DFT results

compound & symmetry & functional & result \\
\hline
SrBa$_2$PbTeSe$_3$ & Pm & DFT-LDA & heat of formation -1.61 eV/atom \\
Zr$_2$N & Pnnm & rev-vdW-DF2 & DOS near E$_F$ (about ±0.2 eV) 0.520 states/eV per atom \\
Ba2YAg5S6 & C2/m & r2SCAN meta-GGA & average volume per atom 23.3 A^3/atom \\
Ba$_2$AlTaO$_6$ (barium aluminum tantalate) & Fm$\bar{3}$m & r2SCAN+D3(BJ) & average volume per atom 12.6 A^3/atom \\